Nb2Rh2TlSb in I-42d | GGA-PBEsol | mh* (harmonic average over directions) 0.250 m_0 | G_VRH 61.83 GPa | E_VRH 165.4 GPa | elastic stiffness constant C11 249.0 GPa | elastic stiffness constant C12 128.8 GPa
yttrium disulfide (YS2) in #12 | r2SCAN+D3(BJ) | mh* (harmonic average over directions) 0.933 m_0
AuInGeSe4 in I-4 | MS2 (remark: doubtful) | mh* (harmonic average over directions) 0.288 m_0
Ba1 Nb6 O16 in #38 | r²SCAN (remark: doubtful) | mh* (harmonic average over directions) 2.316 m_0